Within RPBE//rev-vdW-DF2, H2O* on PhEt-covered Ru(0001) (1.3 PhEt nm⁻²) (1.59 nm² cell, PhEt: ethylbenzene) (remark: the same calculation in rev-vdW-DF2 missed its lab check on clean surfaces; the clean surface's cell may differ in width) is found to have a change in adsorption energy from the clean surface (positive if weaker) of 0.12 eV.
MoO2Cl2 adsorbed on NH-precovered Mo(110) with 10.7 NH per nm² (surface cell area 1.12 nm²) was studied in optB88-vdW//rev-vdW-DF2 (remark: the same calculation in rev-vdW-DF2 missed its lab check on clean surfaces; the layer rearranges into a higher form than its reference, and a lower one may exist; it may split as it lands), where its change in adsorption energy from the clean surface (positive if weaker) equals 2.21 eV.